First-principles data

We ran DFT-PBEsol on YPd (Cmcm) and found that its cell volume per atom is 21.6 A^3/atom.